Computed values

glassy In0.95Sn0.05O1.525 by r2SCAN+rVV10 (remark: a learned potential made the glass) => high-frequency dielectric constant ε_∞ 4.55, static relative permittivity 17.3
glassy La0.6Ti0.25Zr0.1Si0.05O1.7 by r2SCAN+rVV10 (remark: a learned potential made the glass) => high-frequency dielectric constant ε_∞ 4.37, static relative permittivity 23.8